Simulation summary

When a neutral Pd vacancy (V_Pd) in Pd1 S1 Se1 [Pca21] (24-atom supercell, referenced to the pure elements) is calculated with GGA-PBE (remark: doubtful: it relaxed to a cell whose proportions differ from the given one's by over 8%), the formation energy is 1.92 eV.
We ran r²SCAN on a neutral H interstitial defect (H_i) in S2 Te3 Zn5 [Cm] (30-atom supercell, referenced to the pure elements) and found that its formation energy is 1.74 eV.